Computed values

According to DFT-r2SCAN, a Gd atom occupying a Si lattice site (GdSi) in 4H-CSi (on the 2a site with 4 C neighbours at a mean 1.88 Å) has a Bader charge of the Gd atom (defect charge +1) of 1.74 e, a Bader charge of the Gd atom (defect charge 0) of 1.69 e and a Bader charge of the Gd atom (defect charge -1) of 1.68 e.

According to DFT-r2SCAN, Gd on Ge's site in zinc-blende GeSi (F-43m) has a Bader charge of the Gd atom (defect charge +1) of 1.49 e, a Bader charge of the Gd atom (defect charge 0) of 1.49 e and a Bader charge of the Gd atom (defect charge -1) of 1.51 e.

According to DFT-r2SCAN, substitutional gadolinium in germanium-I has a Bader charge of the Gd atom (defect charge +1) of 1.52 e and a Bader charge of the Gd atom (defect charge -1) of 1.56 e.

According to r2SCAN+rVV10, Gd on In's site in zinc-blende InAs (F-43m) has a Bader charge of the Gd atom (defect charge 0) of 1.68 e.